compound & symmetry & case & functional & remark & result \\
\hline
ordered Hf₀.₅Zr₀.₅O₂ & #7 & La_Hf, polar orthorhombic phase, Hf and Zr in alternate (001) planes, charge 0, spin 1/2, about C1 symmetry, nucleus: O with 2 Hf at 2.05 to 2.13 Å and 1 Zr at 2.17 Å, 2.7 Å from the atom with the most spin & r2SCAN on HSE06 geometries & a lower, rearranged state exists; the defect's images may have set the spin's place & quadrupole coupling eQVzz/h of ¹⁷O 0.84 MHz; net spin on the atom (in its Voronoi cell) 0.050 electrons \\
NiSi & Pnma & Ag migration by the vacancy mechanism, on Si's site, paired with a vacancy of Si, axes b < a < c & r2SCAN & not checked against measurements; an upper bound; activation energies built on it missed their lab check & migration barrier (along [010]) 1.36 eV; upper bound on the migration barrier (in all three dimensions) 1.61 eV; top of the highest hop in which the guest moves (above the lowest guest-vacancy pair) 0.32 eV \\
a-Ga-Zn-O (cation ratio Ga:Zn = 1:1) & - & O atom (neighbours Ga at 1.85 Å (which has 4 O), Ga at 1.92 Å (4 O), Ga at 2.01 Å (5 O), Zn at 2.22 Å (4 O); 2.58 Å from the defect) at an O vacancy (charge +2; the missing O was bonded to 1 Ga and 3 Zn; nearest metals Ga at 2.1 Å, Zn at 2.2 Å, Zn at 2.2 Å, Zn at 2.2 Å and Ga at 3.0 Å) & r2SCAN & not checked against measurements; a learned potential made the glass; includes a lasting rearrangement of the glass; without the cell's charged background, about 0.2 eV higher per unit of positive charge; with the core hole its sign may differ & initial-state O 1s binding-energy shift (relative to its element's mean in the defect-free film) 0.62 eV; initial-state O 1s binding-energy shift (relative to the same atom without the defect) 0.89 eV \\
2H-tungsten diselenide & - & Ta_W, using elemental reference phases for the atomic chemical potentials & HSE06 & a hybrid suits this metal reservoir poorly; not checked against measurements & formation energy with Fermi level in mid gap -1.45 eV; most stable charge with Fermi level in mid gap -1 e; formation energy with Fermi level at valence band top (charge 0) -0.86 eV; formation energy with Fermi level at valence band top (charge -1) -0.69 eV \\
F on O's site in a stack of monoclinic HfO2(010) between TiN(001) electrodes with 7.5 more O per nm² & - & 7.4 Å from the electrode's outer plane at interface 1, in the monoclinic HfO2, at a site bonded to 3 Hf, 9.4×10¹³ per cm² & LAK & one site in one model; not checked against measurements & formation energy at the electrode's Fermi level (against F2 molecules and O2 molecules) -0.36 eV \\
α-gallium oxide & #167 & P_Ga, charge state +2, free-carrier scattering neglected, defect concentration 1 × 10²⁰ cm⁻³, directionally averaged & r2SCAN + T-matrix and Boltzmann transport & this method missed its lab check on dopants that give free carriers; the defect's scattering is probably a little low & lattice thermal conductivity at 200 K 24.4 W/(m K); lattice thermal conductivity at 400 K 11.0 W/(m K); lattice thermal conductivity at 600 K 7.25 W/(m K) \\
the gas-phase reaction GeH3Me → GeH3 + Me & - & - & CCSD(T)//PBE0-D3(BJ) & - & bond dissociation enthalpy at 298 K 327.4 kJ/mol \\
AlH₂(CH₃O) on the Al-terminated (110) surface of Al₃Ta & - & - & optB88-vdW//rev-vdW-DF2 & the same calculation in rev-vdW-DF2 missed its lab check & adsorption energy (negative if bound) -2.46 eV; formation energy (against Al(s), CH4(g), H2O(g) and H2(g)) -1.46 eV \\
4H-silicon carbide & - & nearest-neighbor Nᵢ–F_C pair, 4H polytype, charge +1, spin 1/2, on the hexagonal site of C, about Cs symmetry, nucleus: Si with 4 C at 1.88 Å, 4.26 Å from the atom with the most spin & r2SCAN on HSE06 geometries & a lower, rearranged state exists & net spin on the atom (in its Voronoi cell) 0.018 electrons \\
SiBr₃Cl on the Si-terminated (101̄2) surface of TaSi₂ & - & - & rev-vdW-DF2 & this method missed its lab check & adsorption energy (negative if bound) -0.51 eV; formation energy (against HCl(g), SiH4(g), HBr(g) and H2(g)) -3.54 eV \\
gaseous GaI & - & name: gallium monoiodide & ωB97M-V//ωB97X-D3(BJ) & not checked against measurements; probably a little low, as the bonds to iodine come out too short & vertical electron affinity 0.30 eV; anion vertical detachment energy 0.54 eV \\
w-AlN:Lu with Lu at 4.17% of cation sites & - & unstressed single-domain crystal, disorder represented by a single Al₄₆Lu₂N₄₈ quasirandom cell & r2SCAN & not checked against measurements & elastic constant C11 386 GPa; elastic constant C12 137 GPa; elastic constant C13 110 GPa; elastic constant C33 357 GPa; elastic constant C44 117 GPa \\